DFT results

Task: estimate the PBE+D3(BJ) result for TaNbS2Te2 (P-6m2).
Answer: D(E) averaged from about 0.2 eV below to about 0.2 eV above EF 0.871 states/eV per atom

Q: What does DFT-LDA give for BaCaHf2O6 (P4/mmm) (P = 5 GPa)?
A: The mean atomic volume is 13 Å³ per atom.

Task: estimate the PW91 result for CuAu-ordered GaAlAs2 (P-4m2).
Answer: calculated energy gap 0.8 eV

Q: What does MACE-MPA-0 (machine-learned potential) give for B3AlN2P2 (P3m1)?
A: The enthalpy of formation is -0.4 eV per atom.

Q: What does DFT-LDA give for ScHO2 (Cmc2_1) (P = 6 GPa)?
A: The mean atomic volume is 9 Å³ per atom.

Q: What does PW91 give for CdPb3SeTe3 (P4/mmm) (remark: doubtful)?
A: The D(E) averaged from about 0.2 eV below to about 0.2 eV above EF is 0.092 states/eV per atom.

Q: What does r²SCAN+D3(BJ) give for InGa3Te4 (P3m1)?
A: The hole conductivity effective mass (directional harmonic mean) is 0.220 m0.

Task: estimate the DFT (PBE) result for YScB2O6 (R-3) (biaxially strained by +3% in the (0001) plane, cell otherwise fixed).
Answer: average nearest-neighbour interatomic distance 1.575 Å, shortest Sc nearest-neighbour distance 2.187 Å and longest center-to-vertex distance in the Sc coordination polyhedron 2.187 Å

Q: What does DFT (PBEsol) give for Hf2ZrTiO8 (C222) (+4.5% biaxial strain in the (001) plane)?
A: The longest center-to-vertex distance in the Ti coordination polyhedron is 2.093 Å and the strain component in the direction normal to (001) is -5.506 %.

Task: estimate the DFT (PBEsol) result for CsY2CAs (P4mm).
Answer: minimum optical phonon frequency ω_min at the Γ point (imaginary modes negative) 43.11 cm⁻¹

Task: estimate the PET-OMat-S+D3(BJ) (machine-learned potential) result for Al2NP (R3m) (-1.2% biaxial strain in the (0001) plane).
Answer: minimum optical phonon frequency ω_min at the Γ point (imaginary modes negative) 169.5 cm⁻¹

Q: What does DFT (PBEsol) give for AgNiZn (P-62m)?
A: The D(E) averaged from about 0.2 eV below to about 0.2 eV above EF is 0.429 states/eV per atom.

Q: What does PBE+U give for La2TiMnO7 (Cmc21)?
A: The lattice parameter along the a axis is 3.933 Å, the b-axis lattice constant is 25.61 Å and the cell parameter along the c axis is 5.520 Å.

Task: estimate the DFT (PBE) result for a freestanding sheet of Mo3WS4Se4 (remark: doubtful).
Answer: conduction band minimum below the vacuum level 3.5 eV

Q: What does HSE06@PBE give for Mg2LaTaO6 (R-3) (biaxial ε∥ = -1%, (0001) plane)?
A: The calculated energy gap is 6.3 eV.

Task: estimate the PBE+D3(BJ) result for rhombohedral tungsten disulfide (P = 1.5 GPa).
Answer: relative change in volume ΔV/V0 -2.608 %